First-principles data

Q: What does SCAN+rVV10 give for the potassium gallium selenide KGaSe2 [C2/c]?
A: The directionally averaged hole effective mass (harmonic mean) is 0.773 m_0.

Task: estimate the HSE06 hybrid DFT result for the (11-20) surface of SrMgAuAg [R3m] (7.0 Å film) (remark: doubtful: it includes the strain energy of another functional's geometry).
Answer: surface energy 0.7 J/m2